Computed values

Crystal, System, Theory, Remark, Electric quadrupole coupling constant C_Q of the O-17 nucleus [MHz], Quadrupole asymmetry parameter η
InGaZnO4 quenched into the amorphous state at 3 K ps⁻¹, "O atom (bonded to 1 In, 1 Ga and 2 Zn; 2.85 Å from the defect) at an O vacancy (charge +2; the missing O was bonded to 3 Ga; nearest metals Ga at 1.7 Å, Ga at 2.1 Å, Ga at 2.7 Å, Ga at 2.7 Å and In at 3.3 Å)", r2SCAN, such values missed their lab check; a learned potential made the glass; includes a lasting rearrangement of the glass, -2.62, 0.48